Calculated properties

r²SCANh predicts that ZnLi2O2 (Fdd2, No. 43) has a net moment of 0.00 μB per atom. HSE06 predicts that Nb6NaO15F (Amm2, No. 38) has a net moment of 0.00 μB per atom. r2SCAN predicts that Sm(OH)S·H2O (Cm) (remark: 4f moments left out) has a net moment of 0.00 μB per atom. r²SCAN+U gives FeRuSbO6 (P42nm) a net moment of 0.00 μB per atom. r2SCAN predicts that Nb3Pd (Cmmm) has a net moment of 0.00 μB per atom. r2SCAN gives Pt11In5 (P2/m) a net moment of 0.00 μB per atom. r²SCAN+rVV10 predicts that CsBr3 (Pnma, No. 62) has a net moment of 0.00 μB per atom. r2SCAN predicts that VTiMnMgO6 (P1, No. 1) has a net moment of 0.00 μB per atom. r²SCAN+rVV10 gives Hg3Te2Br2 (I213, No. 199) a net moment of 0.00 μB per atom. r2SCAN predicts that AlNbOs2 (Fm-3m, No. 225) has a net moment of 0.00 μB per atom. r²SCAN+U+rVV10 gives MnTi2I6 (P-3m1) a net moment of 0.00 μB per atom. r2SCAN predicts that CoCa2TeO6 (P21/c, No. 14) has a net moment of 0.00 μB per atom. r²SCAN+rVV10 predicts that Zn3Na4Ge2P3 (P3m1, No. 156) has a net moment of 0.00 μB per atom. r2SCAN gives CaLaH5 (P4/mmm) a net moment of 0.00 μB per atom. r2SCAN gives Cd2Sr (Imma, No. 74) a net moment of 0.00 μB per atom. r²SCAN+rVV10 gives Tl2HgSb2Te5 (R3m) a net moment of 0.00 μB per atom.